Calculated properties

bare CoSi2(111), ending in a Si-Co-Si trilayer, ordered monolayer of the amine C18H39N (R-NH2 → RNH2*, R = octadecyl), 5.47 molecules per nm², 2 per cell by optB88-vdW on rev-vdW-DF2 geometries (remark: this kind of calculation missed its lab check; such changes were mostly too negative; noisy by about 0.05 eV; not every molecule is bonded to the surface) → ΔWF upon coating -2.96 eV
gas-phase ligand exchange Ta((CH3)3CN)(N(CH3)2)3 + SiH2Cl2 → Ta((CH3)3CN)(N(CH3)2)2Cl + SiH2ClN(CH3)2 by ωB97X-D3(BJ) → r_Ta–Cl (new bond in product 1) 2.35 angstrom, Mayer bond order of the first product's new tantalum–chlorine bond 1.00, Ta Hirshfeld charge (first product) 0.64 e, r(Si–N) for the bond formed in the second product 1.70 angstrom, Mayer's bond order for the new silicon-nitrogen bond in the second-listed product 1.21, Hirshfeld charge on Si in the second product 0.36 e
amorphous SiO2 with 4.1 OH/nm², band of the antisymmetric Si-O stretch of O bonded to two Si (mixed with the O-C stretch of CH3 bonded to O; one mode per cell) at the reacting site after the step O-H* + Si(nPr)(OMe)3 → O-Si(OMe)3* + C3H8, supercell cross-section 1.5 nm² by r2SCAN+rVV10 (remark: not checked against measurements; one small patch, and a learned potential made the glass; the product may have lower forms) → surface-normal component of the infrared intensity per cell 120 km/mol
SiO2 on the polar faces of 4H-SiC, C atom (bonded to 3 C at 1.50 to 1.51 Å; 0.5 Å from the defect's centre; 1.5 Å into the 4H-SiC from the interface at the C face (000-1) of 4H-SiC) at a Si vacancy (charge +2; 1.4 Å into the 4H-SiC from the interface at the C face (000-1) of 4H-SiC) in a stack by hybrid DFT (HSE06) (remark: one small model of the interface; atoms move off their sites) → carbon partial atomic charge (IAO scheme, ground state) 0.19 e
nitrogen-modified NiSi(010) (initially bare, 14.2 adsorbed N/nm², Pnma indexing with b as the smallest lattice constant), 1.13 nm^2 surface supercell by r2SCAN+rVV10 (remark: a rebuilt layer, which a real surface needn't reach; the starting surface has a lower form) → mean net Bader charge before modification, lifted surface Si atoms bonded to 3 added N atoms 0.79 e, final mean Bader charge on lifted surface Si with 3 bonds to added N 2.81 e, mean intact Si–Ni back-bond length prior to modification for a raised surface Si atom that binds 3 added N 2.223 angstrom, d_avg of uncleaved silicon–nickel back bonds once the surface is modified (lifted surface Si carrying 3 added N) 2.358 angstrom
Ti(CH3CH(CH2)O)* → Ti* + CH3CH(CH2)O* over the Si/Ti-terminated Ti5Si3 (0001) surface by rev-vdW-DF2 (remark: the barrier may be too low, as DFT didn't follow the whole path) → TS Ti···O distance (bond cleavage) 3.41 angstrom, magnitude of the imaginary frequency at the transition state in the rigid-slab approximation 47 cm-1, net QTAIM charge on the adsorbate in the transition state -0.24 e, ZPE correction to Ea,fwd -0.03 eV
hydroxyl-terminated monoclinic HfO2(-111) with 2.3 terminal and 2.3 bridged OH per nm², band of the bend of OH bonded to Hf (one mode per cell) at the reacting site before the step OH* + MeSO3H → O3SMe* + H2O, supercell cross-section 1.3 nm² by DFT (PBEsol) (remark: not checked against measurements) → surface-normal component of the infrared intensity per cell 18 km/mol
Ni72Al18C10 in the amorphous state, melt-quenched, parallel starting moments, frozen lattice by PBEsol + Kubo-Greenwood (remark: this method missed its lab check on glasses; some light atoms bonded to each other; a learned potential made the glass) → channel-resolved ρ0, spin parallel to the initial moments 190 μΩ cm, spin-channel residual resistivity, antiparallel to the starting moments 190 μΩ cm
H interstitial in amorphous In-Ge-O (In:Ge = 5:1), 155-atom cell, configuration 6 by HSE06 + transition-state theory with r2SCAN prefactors (remark: a learned potential made the glass; the activation energy is too high, to judge by measurements on In-Ga-Zn oxides) → log₁₀(D / cm² s⁻¹) in charge state +1 at 100 °C -15.7, log₁₀(D / cm² s⁻¹) in charge state +1 at 200 °C -12.7, log₁₀(D / cm² s⁻¹) in charge state +1 at 300 °C -10.9, log₁₀(D / cm² s⁻¹) in charge state +1 at 400 °C -9.7
amorphous InZnO_x (In/Zn = 1/2), O atom (neighbours Zn at 1.99 Å (which has 4 O), Zn at 2.01 Å (4 O), Zn at 2.05 Å (4 O), In at 2.17 Å (5 O); 2.59 Å from the defect) at an O vacancy (charge +2; the missing O was bonded to 1 In and 3 Zn; nearest metals Zn at 1.9 Å, Zn at 2.3 Å, In at 2.3 Å, Zn at 2.6 Å and Zn at 2.9 Å) by LAK with a full core hole on r2SCAN geometries (remark: such values missed their lab check; a learned potential made the glass) → O K-edge absorption onset shift relative to the same atom without the defect 0.04 eV, O K-edge XAS spectral centroid relative to that of the same atom in the absence of the defect -0.32 eV
α-aluminum(III) oxide, (Y_Al–Y_Al) defect complex, charge -1, spin 1/2, about C1 symmetry, nucleus: Y with 7 O at 2.09 to 3.02 Å, part of the defect, 3.25 Å from the atom with the most spin by PBEsol on HSE06 geometries → Voronoi spin population of the atom 0.223 electrons
Si3Ge (P-4m2) with Bi on 1.56% of the Ge sites (1.9×10²⁰ cm⁻³), ordered alloy, periodic array of neutral dopants, at the undoped r2SCAN lattice, no spin-orbit coupling by TASK on r2SCAN geometries (remark: the same calculation in HSE06 missed its lab check; the sampled k-points may miss some valleys) → optical effective mass of the undoped host with the same number of electrons added in a jellium background 0.445 mₑ, unscreened plasma frequency of the undoped host with the same number of electrons in a jellium background 0.764 eV
bare (111)-oriented platinum surface, ordered monolayer of the phosphonic acid C7H9O3P (R-PO(OH)2 → RPO3H* + ½ H2, R = benzyl) by rev-vdW-DF2 (remark: this kind of calculation missed its lab check; at one density or more, includes a rearrangement of the surface) → packing density with the lowest energy per molecule among 3.75, 4.28 and 5 3.75 molecules/nm²
hydroxylated m-ZrO2(-111) at a bridging OH coverage of 4.5 nm⁻², surface O atom (bonded to 3 Zr, and to Si of the adsorbate; 0.9 Å below the adsorbate-free surface's top heavy atom) beside intact adsorbed Si2H6, surface coverage 0.75 nm⁻² by r2SCAN ΔSCF on r2SCAN+rVV10 geometries (remark: its lab check passed, but had no case like this; a bond of the surface opens) → BE(O 1s) relative to E_vac of the surface prior to adsorption (single-line experimental calibration) 534.79 eV, ΔBE(O 1s) vs. the substrate peak 0.13 eV, initial-state contribution to the substrate-referenced oxygen 1s binding-energy shift 0.03 eV, final-state relaxation term in BE(O 1s) − BE(substrate O 1s) 0.10 eV
gaseous TeCl(NiPr2), name: chloro(diisopropylamido)tellurium by G0W0@ωB97X-D3(BJ)//ωB97X-D3(BJ) (remark: not checked against measurements) → ionisation energy of occupied level 8, counted from the highest, degenerate levels grouped 12.3 eV, ionisation energy of occupied level 9, counted from the highest, degenerate levels grouped 13.0 eV, ionisation energy of occupied level 10, counted from the highest, degenerate levels grouped 13.7 eV, ionisation energy of occupied level 11, counted from the highest, degenerate levels grouped 14.3 eV, ionisation energy of occupied level 12, counted from the highest, degenerate levels grouped 14.7 eV, ionisation energy of occupied level 13, counted from the highest, degenerate levels grouped 15.1 eV
dissociation of adsorbed HCOOH into CHOH* and O* on Rh(111) bearing 1.3 hexafluoroacetylacetonate per nm², 1.57 nm² cell, hfac: hexafluoroacetylacetonate by r2SCAN+rVV10//rev-vdW-DF2 (remark: the same calculation in rev-vdW-DF2 missed its lab check on clean surfaces' barriers; the barrier may be too high, as the path starts above the reactants' lowest state; the slab's lower magnetic state isn't used) → forward activation barrier from the adsorbed reactant 1.09 eV, reverse reaction barrier with respect to separately adsorbed products 0.99 eV
a single Co adatom on monolayer h-BN under 3% of biaxial tension by transition-state theory on rev-vdW-DF2 with r2SCAN+rVV10's prefactor (remark: the same calculation in r2SCAN+rVV10 missed its lab check on barriers; a closer site of lower spin may have been missed; only a scale, as the barrier is under 3 kT) → site-to-site jump frequency per path along the easiest direction at 250 °C 1.8e+11 s⁻¹, site-to-site jump frequency per path along the easiest direction at 400 °C 3.4e+11 s⁻¹
wurtzite GaN (space group P63mc), Al on Ga's site next to a vacancy of Ga, net spin 2 μB at charge -1 and 1 μB at charge -2 by DFT (r2SCAN) (remark: from an extrapolated curve; such barriers missed their lab check, and real ones can be far lower) → classical thermal barrier for hole capture from the 1D configuration-coordinate model, starting charge state -2 1.06 eV
V_N–O complex near the HfO2/GaN(0001) interface, 1.5 Å inside GaN from interface 1, HfO2/GaN on the (0001) Ga face by hybrid DFT (HSE06) (remark: one site in one model; its depth differs with its charge; not checked against measurements) → E_bind of O (isolated-atom reference, positive = stable against loss of the atom), same charge -1 with and without the atom 7.10 eV
MoF5/SiHCl3/H2 thermal ALD of MoSi2 on Mo/Si-terminated tetragonal MoSi2(110), doses: 10 Pa for 2 s then 100 Pa for 10 s then 100 Pa for 10 s, with 5 s purges by a mean-field microkinetic model on RPBE//rev-vdW-DF2 (worse than guessing on published processes) (remark: this model missed its lab check; growth from the precursor alone may be false; some by-products' volatility is assumed; etching; that may be false, as this functional puts deposition too far uphill; the amount may depend on the film's assumed reach; etching may be this functional's error) → net growth per cycle (GPC) of Mo at 400 °C -0.60 atoms/nm², net growth per cycle (GPC) of Si at 400 °C -1.2 atoms/nm²
V_O defect in the interface region of a-ZrO2 on a-SiO2, d = 0.6 Å from interface 2 into a-ZrO2, first shell 1 Si / 2 Zr by hybrid DFT (HSE06) (remark: one site in one model; the glass itself may hold the carrier; includes a wider rearrangement of the stack; not converged with the cell's size; this method missed its lab check) → Fermi level above the amorphous ZrO2 VBM at which charge states 0 and -1 have equal formation energy 4.75 eV, trap level (0/-1) below EC of a-ZrO2 0.31 eV, Fermi level above the amorphous SiO2 VBM at which charge states 0 and -1 have equal formation energy 5.22 eV, trap level (0/-1) below EC of a-SiO2 2.25 eV, Fermi level above the amorphous ZrO2 VBM at which charge states -1 and -2 have equal formation energy 4.95 eV, trap level (-1/-2) below EC of a-ZrO2 0.12 eV
substitutional P on the Mo site in freestanding 2H-MoS2 monolayer by hybrid DFT (HSE06) (remark: such values missed their lab check) → (0/+) level relative to the valence band maximum 0.30 eV, (0/+) level's depth below the conduction band minimum 1.92 eV, vacuum-referenced (+1/0) charge transition level -6.07 eV, (−/0) level relative to the valence band maximum 1.22 eV, (−/0) level's depth below the conduction band minimum 1.01 eV, vacuum-referenced (0/-1) charge transition level -5.16 eV
H interstitial in amorphous Sn-Zn-O (Sn:Zn = 1:1) by HSE06 (relaxed in HSE06) (remark: a learned potential made the glass; probably too shallow; leaves out levels buried in the valence band) → σ of the occupied KS level of H over sites, charge -1 0.18 eV
4H-carborundum (space group P6_3mc), (P_C–Cl_C) defect complex, 4H polytype, charge state 0, point group Cs by DFT (r2SCAN) → mean separation of the defect's phosphorus atom from 4 neighbouring silicon atoms 2.119 angstrom, total spin moment m_spin 0 μ_B
gaseous MoCpBr2, name: dibromo(cyclopentadienyl)molybdenum by binary-encounter-Bethe (BEB) theory on G0W0 levels//ωB97X-D3(BJ) (remark: not checked against measurements) → ⟨σ_ion v⟩ for Maxwellian electrons at kT_e = 2 eV 1.4e-15 m³/s, ⟨σ_ion v⟩ for Maxwellian electrons at kT_e = 3 eV 9e-15 m³/s, ⟨σ_ion v⟩ for Maxwellian electrons at kT_e = 5 eV 4.9e-14 m³/s, ⟨σ_ion v⟩ for Maxwellian electrons at kT_e = 10 eV 2.2e-13 m³/s
a free-standing (-111) film of 6 cation layers cut from monoclinic (P21/c) Hf0.5Zr0.5O2, Hf and Zr in alternate planes, bare, doped with 1 Be for Hf and 1 O vacancy per 44 Å² cell, dopants in the middle layers by r2SCAN on r2SCAN+rVV10 geometries (remark: not checked against measurements) → dopant solution energy per Be atom, wurtzite BeO consumed and monoclinic HfO2 released 3.068 eV per Be, absolute difference in vacuum-level step between the doped and undoped films 0.35 eV
CH3CH(CH3)OH* → CH3C(CH3)OH* + H* on Ir(111) at a MeCp precoverage of 1.9 nm⁻², cell cross-section 1.61 nm^2 by rev-vdW-DF2 → TS C···H distance (bond cleavage) 1.63 angstrom, magnitude of the imaginary frequency at the transition state in the rigid-slab approximation 786 cm-1, net QTAIM charge on the adsorbate in the transition state 0.06 e, ZPE correction to Ea,fwd -0.18 eV
fluorinated anatase TiO2(001), with 4.7 terminal F per nm², recoil ejection of O from the surface, 1.28 nm² slab at 0 K, O launched at 13.44 eV along the outward normal from 1.90 Å below the top atom, 3 bonds to substrate Ti, single run by r2SCAN molecular dynamics → spin moment inside the atomic spheres of the oxygen at 4.3 fs 0.00 μ_B, spin moment inside the atomic spheres of the oxygen at 8.93 fs 0.00 μ_B, spin moment inside the atomic spheres of the oxygen at 13.35 fs 0.00 μ_B, spin moment inside the atomic spheres of the oxygen at 19.82 fs 0.80 μ_B, spin moment inside the atomic spheres of the oxygen at 27.53 fs 0.95 μ_B, spin moment inside the atomic spheres of the oxygen at 36.82 fs 1.14 μ_B
amorphous In-Ga-Zn oxide (In:Ga:Zn = 2:1:3), O atom (neighbours In at 2.14 Å (which has 5 O), In at 2.24 Å (6 O), In at 2.26 Å (5 O), In at 2.30 Å (6 O)), defect-free, quenched sample 4 by LAK ΔSCF on r2SCAN geometries (remark: not checked against measurements; a learned potential made the glass) → O 1s core-level shift (CLS) from the mean O binding energy in the pristine film -0.04 eV
melt-quenched amorphous InGaZnO4 (quench rate 3 K/ps), O atom (bonded to 2 Ga and 1 Zn; to 1 In, 2 Ga and 1 Zn without the defect; 2.53 Å from the defect) at an O vacancy (charge +2; the missing O was bonded to 1 Ga and 2 Zn; nearest metals Zn at 2.1 Å, Ga at 2.1 Å, Zn at 2.9 Å, In at 2.9 Å and Ga at 3.1 Å) by LAK on r2SCAN geometries (remark: such values missed their lab check; a learned potential made the glass; includes a lasting rearrangement of the glass) → nuclear quadrupole coupling constant C_Q of ¹⁷O 6.31 MHz
aqueous Al(OH)2(H2O)-PH2 + HCl reaction (Al–P cleavage, AlP cluster model), 1 M pre-complexed etchant, +3 explicit H2O, new metal-ligand bond forms first by PBE0-D3(BJ)/SMD//B3LYP-D4 (remark: this method missed its lab check; in ωB97M-V/SMD it lies below a neighboring minimum, so is no barrier from that side; includes the metal's uptake of water; the metal may hold too few waters) → ΔG(separated reactants → Al-P cleavage TS3) at 25 °C -64.8 kJ mol⁻¹
reaction AlI2* + CuI* → AlI3* + Cu* on Al/Cu-terminated θ-CuAl2(101) by r2SCAN+rVV10//rev-vdW-DF2 (remark: this method puts whole depositions too far uphill) → surface reaction energy ΔE, each adsorbate in its own cell 0.05 eV